DFT results

When a free-standing 2D crystal of lead selenide (uniaxially strained in-plane by -0.5%, normal to a shortest lattice vector) is calculated with r²SCAN, the conduction-band effective mass is 0.14 m0.

When Sn4SSe3 (Pm, #6) is calculated with LDA, the conduction-band effective mass is 0.18 m0.